DFT results

Q: What does r²SCAN give for cubic Zn₄B₆O₁₃ [I4̄3m, cubic]?
A: The vibrational free energy (50 K) is 110 meV/atom, the vibrational free energy (100 K) is 109 meV/atom, the vibrational free energy (200 K) is 104 meV/atom, the vibrational free energy (298 K) is 95 meV/atom, the vibrational free energy (600 K) is 38 meV/atom and the vibrational free energy (1000 K) is -86 meV/atom.

Task: estimate the r²SCAN result for InGaN2 [Pmc21].
Answer: rms displacement along one axis at 0 K (In) 0.033 Å, rms displacement along one axis at 0 K (Ga) 0.036 Å and rms displacement along one axis at 0 K (N) 0.051 Å

Q: What does HSE06 with spin–orbit coupling give for holes in MgIn2S4 [Fd-3m]?
A: The Seebeck coefficient at 600 K (doping 1e+18 per cm³) is 830 μV/K, the Seebeck coefficient at 600 K (doping 1e+19 per cm³) is 631 μV/K, the Seebeck coefficient at 600 K (doping 1e+20 per cm³) is 433 μV/K and the Seebeck coefficient at 600 K (doping 1e+21 per cm³) is 236 μV/K.

Q: What does r2SCAN with spin–orbit coupling give for holes in tetragonal Ba₂Ag₂TeSF₂ [P4mm, tetragonal]?
A: The highest power factor over relaxation time (300 K) is 5.4 ×10¹⁰ W/(m K² s), the highest power factor over relaxation time (600 K) is 16 ×10¹⁰ W/(m K² s) and the highest power factor over relaxation time (900 K) is 30 ×10¹⁰ W/(m K² s).